Simulation summary

Within DFT (PBEsol), Ta substituting for Ir at the Σ3 (112)[1-10] symmetric tilt grain boundary in IrAl with the CsCl structure (0.88 nm² per solute atom) (remark: not checked against measurements) is found to have a Rice-Wang change in the work of separation per solute atom (negative if embrittling) (solute left where the cleavage finds it) of -0.32 eV. Within r2SCAN meta-GGA, substitution of Si by Mn at the coincidence interface formed by the Si-terminated (111) surface of CoSi2 and the (0001) surface of Ru (area per solute 0.86 nm², surface cell ratio 7:13, relative rotation 5.2°, residual Ru strain 2% / 2%) (remark: this method missed its lab check; an idealized interface, with no sites tried inside the Ru; the conductor would break within itself first) is found to have a Rice-Wang change in the work of separation per solute atom (negative if embrittling) (solute on the Ru fracture surface) of 1.56 eV and a change in the work of separation per area (solute on the Ru fracture surface) of 0.29 J/m².